Task: estimate the PBEsol result for Ag2In in C2/m.
Answer: average of the 12 shortest interatomic distances from the Ag site 2.963 Å

Q: What does PBEsol give for Hf2HgC in Cmcm?
A: The heat of formation is -0.73 eV atom⁻¹.

Q: What does PET-OMat-S (machine-learned potential) give for Cs2RuCl5Br in I4mm (+1.5% uniaxial deformation along [100])?
A: The strain-induced change in total energy is 0.301 meV/atom and the axial stress under uniaxial loading (tensile positive) is 0.183 GPa.

Q: What does HSE06 give for Sn2NiF6 in P-3 (spins alternating (10-10) planes)?
A: The largest on-site spin moment is 1.793 Bohr magnetons.

Task: estimate the r²SCAN result for Ti2Ru3IrCo2 in Pmm2.
Answer: average volume per atom 13.5 Å3/atom

Task: estimate the LAK result for Y2Ag in P-62m.
Answer: theoretical band gap 0.00 eV

Task: estimate the r²SCAN+rVV10 result for B2PN in Amm2.
Answer: lattice parameter a 2.828 Å, b lattice parameter 6.963 Å, cell length c 5.029 Å, ρ 2.234 g/cm3 and mean nearest-neighbour distance 1.556 Å

Q: What does r²SCAN give for GaB5N3P3 in Cm?
A: The lattice parameter a is 11.41 Å, the b lattice parameter is 2.825 Å, the cell length c is 7.531 Å, the ρ is 3.621 g/cm3, the mean nearest-neighbour distance is 1.699 Å and the β (conventional cell) is 102.2 °.